Simulation summary

GGA-PBE run on NaGeNO (space group Pca21) finished: effective mass of electrons = 0.33 mₑ